compound  symmetry  case  functional  result
Sc-Pd-Ag compound ScPd₂Ag  P4/mmm, no. 123  neutral palladium antisite on the silver site (Pd_Ag), 32-atom supercell, referenced to the pure elements  DFT-r2SCAN  defect formation energy -1.34 eV
ordered Zr₀.₅Ti₀.₅GeTe  P4mm, no. 99  -  PET-MAD-S 1.6 (machine-learned potential)  average volume per atom 21.1 Å³ per atom